DFT results

Crystal	Space group	Theory	Remark	Energy of formation [eV per atom]
ScTi2N3	Immm	RPA@r²SCAN	-	-1.86
HfMo2Se5Te	Cm	DFT (LDA)	doubtful: it includes the strain energy of another functional's geometry	-0.71